DFT results

With SCAN0, we obtain for InLaTe2 [R3m] (ε = +2% along [11-20], all other strain components zero) a computed smallest direct gap of 2.870 eV. With SCAN, we obtain for KSrI3 [Cmcm] (at 4 GPa) a computed smallest direct gap of 4.198 eV. Calculations on Zn3Hg2Pb2Te7 [R3m] (in the Cd2Hg2Zn3Te7 lattice) with HSE06 yield a computed smallest direct gap of 1.292 eV. With HSE06+D3, we obtain for GaAlO2Cl2 [Pmm2] (in the AlInO2Cl2 lattice) a computed smallest direct gap of 5.673 eV. Calculations on VF5 [Cc] (0.5 GPa) with rVV10 yield a computed smallest direct gap of 3.205 eV. Calculations on hexagonal ZnS (under +2.25% shear between [0001] and [11-20]) with HSE06 yield a computed smallest direct gap of 3.281 eV. As measured, unstrained ZnS (2H, P63mc) has a band gap of 3.91 eV (2 K, gap at Gamma). With HSE06+D3(BJ), we obtain for GaIn3Se2S2 [Cm] a computed smallest direct gap of 2.159 eV, a hole mass (harmonic mean over directions) of 0.351 m_e, a shear modulus (Hill average) of 23.30 GPa, a Young's modulus (Hill average) of 58.34 GPa and a Poisson's ratio (Hill average) of 0.252. Calculations on Lu2YF3Br6 [C2/m] (ε = +1% along [001], all other strain components zero) with HSE06+D3(BJ) yield a computed smallest direct gap of 4.995 eV, an energy relative to the unstrained cell of 0.493 meV/atom and a uniaxial stress, positive in tension of 0.586 GPa.